BaLaPd2 in P4/mmm by PBEsol → bulk modulus B 53 GPa